We ran HSE06 on LiH3As2O7 in #12 and found that its calculated minimum direct band gap is 5.85 eV and its calculated band gap including spin-orbit coupling is 5.72 eV.
When ZnAl2VO6 in #15 is calculated with HSE06, the calculated minimum direct band gap is 2.92 eV.
We ran HSE06 on CoPa2S6 in #14 and found that its calculated minimum direct band gap is 1.22 eV and its calculated band gap including spin-orbit coupling is 1.02 eV.
We ran r2SCAN+U+rVV10 on Ni-struvite (NH4NiPO4·6H2O) and found that its calculated minimum direct band gap is 5.09 eV.
We ran HSE06 on BiCu2RuO6 in #15 and found that its calculated minimum direct band gap is 2.18 eV.
We ran HSE06 on Er2Si2O7 in C2/m (remark: 4f levels left out) and found that its calculated minimum direct band gap is 6.59 eV.
We ran HSE06 on K2ZnGeTe4 in #121 and found that its calculated minimum direct band gap is 1.29 eV, its calculated band gap including spin-orbit coupling is 0.87 eV and its calculated smallest direct gap including spin–orbit coupling (SOC) is 1.29 eV.
When PbMgO3 in #161 is calculated with HSE06, the calculated minimum direct band gap is 2.10 eV, the calculated band gap including spin-orbit coupling is 2.07 eV and the calculated smallest direct gap including spin–orbit coupling (SOC) is 2.09 eV.
When CdIrTeO6 in #163 is calculated with HSE06, the calculated minimum direct band gap is 1.54 eV.
When GaCrF5 in #15 is calculated with r2SCAN+U, the calculated minimum direct band gap is 1.86 eV.
We ran HSE06 on RhPS in #29 and found that its calculated minimum direct band gap is 2.52 eV and its calculated band gap including spin-orbit coupling is 2.16 eV.
When C10H16CoO10 in P-1 is calculated with HSE06, the calculated minimum direct band gap is 4.13 eV.